Calculated properties

ThCoBr6 in R-3 by r2SCAN+U => formation enthalpy -1.43 eV/atom
GeIBr2 in C2/m by DFT-HSE06 => computed min. direct gap 3.05 eV
ZnAgSi3P5 in P1 by HSEsol => computed VBM–CBM gap 1.66 eV
CsAu3S2 in P-3m1, gap: HSE06, wavelength: 1550, thickness: 500 by r2SCAN+rVV10 => computed Kane energy parameter of the lowest vertical band-to-band transition 3.63 eV
Ag3PS4 in Pmn21 by DFT-r2SCAN => formation enthalpy -0.27 eV/atom
ordered Rb1.5Li0.5BeF4 in P-3m1 by DFT-HSE06 => computed VBM–CBM gap 9.33 eV
Cs2SrSn4 in P21/m, temperature: 300, doping: 20 by scattering in proportion to the density of states in r2SCAN with spin-orbit coupling => S (n-type, 10²⁰ cm⁻³, 300 K, τ ∝ 1/DOS) -129 μV/K, p-type Seebeck coefficient S (10²⁰ cm⁻³, 300 K, DOS-proportional scattering) 129 μV/K
PbGeTe3 in P-31m by r2SCAN+rVV10 => volumetric mass density 6.74 g/cm³, energy relative to competing phases 41 meV/atom, cohesive energy per atom 3.11 eV/atom, N(E_F) 0.56 per eV per atom